Calculated properties

We ran PET-OMAD-S (machine-learned potential) on ordered W<sub>0.6</sub>Mo<sub>0.4</sub>(100) in No. 12 (6.4 Å film) and found that its γ<sub>surf</sub> is 3.7 J/m². When P substituting for C (site 5 of 5) in SiC in P3m1 (1 in 20) is calculated with RPBE (remark: doubtful), the total magnetization of the cell is 0.212 μ_B and the largest atomic spin magnetic moment is 0.013 μ_B.